DFT results

Ca2Ir2Ge2C in C2/m by r²SCAN => plasma frequency ω_p 3.43 eV, root-mean-square Fermi velocity 4.44 ×10⁵ m/s, product of resistivity and mean free path 20.3 ×10⁻¹⁶ Ω m², smallest principal plasma frequency 2.03 eV, maximum plasma frequency 4.33 eV, resistivity scaling figure of merit ρλ for the best axis 13.1 ×10⁻¹⁶ Ω m²
Sr2MgPd3Sb4 in P-4m2 by r²SCAN => elastic stiffness constant C11 95.4 GPa, elastic stiffness constant C12 50.2 GPa, elastic stiffness constant C13 63.3 GPa, elastic stiffness constant C33 103 GPa, elastic stiffness constant C44 23.3 GPa, elastic stiffness constant C66 24.2 GPa
Ba2Zn2Si3 in Cmcm by r²SCAN => average Bader charge of Ba 1.15 e, average Bader charge of Zn 0.03 e, average Bader charge of Si -0.79 e
CsRbFeBr4 in P-1 by r²SCAN+U+rVV10 => electron density-of-states effective mass 22 m_e, effective density of states for electrons at T = 300 K 2.6e+21 cm⁻³, splitting between the lowest CB and the next like-spin CB 0.00 eV, hole effective mass 49 m_e, m*_DOS,h 15 m_e, effective density of states for holes at T = 300 K 1.4e+21 cm⁻³
Eu(H2PO4)2 in P1 by r²SCAN+rVV10 shifted to the HSE06 gap => long-wavelength index of refraction 1.60, electronic dielectric constant 2.55, index of refraction n for 589 nm light 1.61, long-wavelength birefringence 0.045, 589 nm birefringence 0.046, Abbe number (ν_d) 55
Zn2Ga in Pnma by r²SCAN => electric field gradient V_zz at Ga -10.9 ×10²¹ V/m², η of the EFG at Ga 0.24, magnitude of the Ga quadrupole coupling constant 45.1 MHz, Ga NQR frequency ν_NQR (highest line) 22.8 MHz
Ta4FeSi in P4/mcc by r²SCAN => bulk elastic modulus 219 GPa
Rb6TiF12 in R-3 by r²SCAN => magnetization M 0.11 μB/atom